First-principles data

one-shot HSE06 on r²SCAN+rVV10 orbitals and geometries predicts that a vacuum-separated Hf0.5Zr0.5O2 (-101) slab containing 8 cation layers and constructed from the monoclinic structure (space group P21/c) (cations ordered in alternating Hf and Zr planes, 4 H2O per surface, in-plane cell area 35 Å²) (remark: not checked against measurements; some molecules are loosely bound and turn easily; sensitive to the arrangement of H; the k-mesh can miss a band edge) has an ionisation energy (mean of both faces) of 7.70 eV, an electron affinity (mean of both faces) of 2.16 eV and a calculated band gap (counting any surface states) of 5.54 eV.
PBEsol on r²SCAN geometries predicts that W on the Ir site in iridium oxide (P42/mnm) (remark: not checked against measurements) has a solution energy (against bulk W and bulk Ir) of -3.14 eV.
ωB97M-V//ωB97X-D3(BJ) predicts that the gas-phase dissociation WF2(OH)⁺ → WF(OH) + F⁺ (remark: not checked against measurements; a ground state's spin is unsure; spin-contaminated) has a dissociation energy at 0 K of 15.04 eV.
DFT (r2SCAN) gives an O vacancy close to the o-Hf0.5Zr0.5O2(100)/a-SiO2 heterointerface (5.9 Å into the orthorhombic Hf0.5Zr0.5O2 from interface 1, at a site bonded to 1 Hf + 2 Zr, Fermi level at the VBM of orthorhombic Hf0.5Zr0.5O2, against O2 molecules) (remark: one site in one model; not checked against measurements) a formation energy (charge +2) of 0.56 eV, a formation energy (charge +1) of 3.38 eV, a formation energy (charge 0) of 6.71 eV, a formation energy (charge -1) of 10.92 eV and a formation energy (charge -2) of 15.26 eV.
HSE06 on r²SCAN geometries gives an O atom (bonded to 2 In and 1 Ga; 3.99 Å from the defect) at an O vacancy (charge 0; the missing O was bonded to 2 In and 2 Ga; nearest metals Ga at 1.5 Å, In at 1.9 Å, In at 2.3 Å, Ga at 2.5 Å and Ga at 3.4 Å) in amorphous In-Ga oxide (In:Ga = 1:2) (remark: such values missed their lab check; a learned potential made the glass) a quadrupole coupling C_Q of ¹⁷O of 4.97 MHz.
rev-vdW-DF2 gives the band of the bend of SiH bonded to three Si (2 modes per cell) at the reacting site after the step SiHCl3(g) → SiCl3* + H* (at the two atoms of one dimer (bare Si and bare Si)) on clean Si(001)-2×1 (2.4 nm² cell) (remark: the product may have lower forms) a harmonic wavenumber (intensity-weighted mean) of 591 cm-1.
optB86b-vdW on r²SCAN geometries predicts that Ru vacancy (V_Ru) diffusion in RuTi (Pm-3m) (self-diffusion, chemical potentials bounded by the elemental phases or spontaneous vacancy formation, competing compounds not considered) (remark: the same calculation in r2SCAN missed its lab check; an upper bound; diffusion in real samples may be far faster) has an activation energy of diffusion with equilibrium vacancies (Ru-rich) of 6.77 eV and an activation energy of diffusion with equilibrium vacancies (Ti-rich) of 5.24 eV.
r²SCAN-D4//ωB97X-D3(BJ) gives the gas-phase electron–RuO(OH) collision process yielding the Ru(OH)⁺ fragment ion, a neutral O atom and 2 free electrons (remark: not checked against measurements; a ground state's spin is unsure) a thermochemical threshold energy at 0 K of 13.06 eV.
CCSD(T)//ωB97X-D3(BJ) predicts that the reaction SiCl2(OH)2(g) + e⁻ → SiCl2(OH)⁻(g) + OH(g) (remark: not checked against measurements) has a thermochemical threshold energy at 0 K of 3.14 eV.
PBEsol on HSE06 geometries predicts that interstitial C in alpha-quartz SiO2 (P3221) (charge +1, spin 1/2, about C1 symmetry, nucleus: O with 2 Si at 1.58 to 1.64 Å, 3.87 Å from the atom with the most spin) (remark: a lower, rearranged state exists) has an isotropic ¹⁷O hyperfine coupling a of -11.1 MHz, an axial ¹⁷O hyperfine coupling b (A∥ = a + 2b) of -5.35 MHz, a quadrupole coupling eQVzz/h of ¹⁷O of -4.79 MHz and a net spin on the atom (in its Voronoi cell) of 0.030 electrons.
binary-encounter-Bethe (BEB) theory on Hartree-Fock orbitals with an ωB97M-V threshold predicts that gaseous MoCl5(OMe2) (name: pentachloro(dimethyl ether)molybdenum) (remark: not checked against measurements; its ionization threshold is unsure; Hartree-Fock's electronic state may differ from DFT's) has a total electron-impact ionization cross section at 70 eV of 26.0 Å², a total electron-impact ionization cross section at 100 eV of 25.3 Å², a total electron-impact ionization cross section at 200 eV of 20.1 Å², a total electron-impact ionization cross section at 500 eV of 11.8 Å² and a total electron-impact ionization cross section at 1000 eV of 7.13 Å².
ωB97M-V//ωB97X-D3(BJ) gives the gas-phase reaction MoH2Cp2 + Si(NH2)4 → MoH(NH2)Cp2 + SiH(NH2)3 (second reactant: a molecular model of an amino group; surface modeled: silicon nitride) a Eckart tunneling factor at the highest transition state (100 °C) of 1, a Eckart tunneling factor at the highest transition state (200 °C) of 1, a Eckart tunneling factor at the highest transition state (300 °C) of 1 and a Eckart tunneling factor at the highest transition state (400 °C) of 1.
HSE06 on r²SCAN geometries gives an In atom (bonded to 6 O; 3.25 Å from the defect) at interstitial H (charge +1; as a hydroxyl; nearest metals In at 2.5 Å, In at 2.6 Å, In at 2.8 Å, In at 2.9 Å and In at 2.9 Å) in a-In-Ga-O (cation ratio In:Ga = 3:1) (remark: such values missed their lab check, which had only other elements; a learned potential made the glass) a quadrupole coupling C_Q of ¹¹⁵In of 187 MHz.
DFT (r2SCAN) gives Si on the Hf site neighboring the H interstitial in hafnium oxide (Pca21) (most favourable atomic arrangement for each defect charge) (remark: not checked against measurements) a lowest principal value of the elastic dipole (positive if it expands the crystal) (charge +1, Fermi level at the valence band top) of -13.6 eV, a middle principal value of the elastic dipole (positive if it expands the crystal) (charge +1, Fermi level at the valence band top) of -3.9 eV and a highest principal value of the elastic dipole (positive if it expands the crystal) (charge +1, Fermi level at the valence band top) of 10.3 eV.
ωB97X-D3(BJ) gives gaseous WO(OMe) (name: methoxooxotungsten) a zero-point energy of 1.209 eV, a lowest harmonic wavenumber of 41 cm-1 and a highest harmonic wavenumber of 3128 cm-1.
r²SCAN-D4//ωB97X-D3(BJ) gives the ligand-exchange pathway from Pt(CH3)2(CO)2 + AlCl3 to Pt(CH3)Cl(CO)2 + Al(CH3)Cl2 in the gas phase (remark: not checked against measurements; the saddle lies below the separated products) an activation enthalpy at 298 K (from separated reactants, singlet path) of 4.9 kJ/mol.